Computed values

compound & system & functional & remark & standard reduction potential on the SHE scale [V] \\
\hline
[VOCl2(H2O)3]/[VCl2(OH)2(H2O)2]⁻ half-cell couple (aq) & - & r2SCAN-D4/SMD//B3LYP-D4 with 12 explicit outer waters & the method's mean absolute error on like measurements is 0.30 V & -0.11 \\
the aqueous half-reaction [WO3F(OH)]²⁻ + H2O + H⁺ + e⁻ ⇌ [WOF(OH)4]²⁻ & - & r2SCAN-D4/SMD//B3LYP-D4 with 12 explicit outer waters & the method's mean absolute error on like measurements is 0.30 V & -0.83 \\
one-electron aqueous reduction converting [WO2F2(OH)(H2O)]⁻ into [WOF2(OH)3]²⁻ & - & PBE0-D3(BJ)/SMD//B3LYP-D4 with no outer waters and a literature proton hydration energy & the same calculation in ωB97M-V/SMD missed its lab check; the method's mean absolute error on like measurements is 0.38 V & -1.29 \\
one-electron aqueous reduction converting [WOF3(OH)(H2O)]⁻ into [WF3(OH)3]²⁻ & - & ωB97M-V/C-PCM//B3LYP-D4 with no outer waters and a literature proton hydration energy & the same calculation in ωB97M-V/SMD missed its lab check & -1.51 \\
the aqueous half-reaction [WCl5(H2O)] + e⁻ ⇌ [WCl5(H2O)]⁻ & - & PBE0-D3(BJ)/SMD//B3LYP-D4 with no outer waters and a literature proton hydration energy & the same calculation in ωB97M-V/SMD missed its lab check; the method's mean absolute error on like measurements is 0.38 V; a species may have a lower form & 0.79 \\
[TeO2F4]²⁻ + 2 H⁺ + 2 e⁻ ⇌ [TeOF4]²⁻ + H2O couple in water & - & ωB97M-V/SMD//B3LYP-D4 with no outer waters & this method missed its lab check; the method's mean absolute error on like measurements is 0.49 V & 1.13 \\
reduction half-reaction [WOF3(H2O)2] + H⁺ + e⁻ ⇌ [WF3(OH)(H2O)2] in aqueous solution & - & r2SCAN-D4/SMD//B3LYP-D4 with 12 explicit outer waters & the method's mean absolute error on like measurements is 0.30 V & -1.01 \\
aqueous half-reaction [Cu(NH2OH)3(H2O)3]²⁺ + e⁻ ⇌ [Cu(NH2OH)3]⁺ + 3 H2O & ligand, in any protonation state: hydroxylamine & PBE0-D3(BJ)/SMD//B3LYP-D4 with no outer waters and a literature proton hydration energy & the same calculation in ωB97M-V/SMD missed its lab check; the method's mean absolute error on like measurements is 0.38 V & 0.40 \\
aqueous half-reaction [WOF(OH)3]⁻ + H2O + e⁻ ⇌ [WF(OH)5]²⁻ & - & PBE0-D3(BJ)/SMD//B3LYP-D4 with 12 explicit outer waters & the method's mean absolute error on like measurements is 0.19 V & -1.43 \\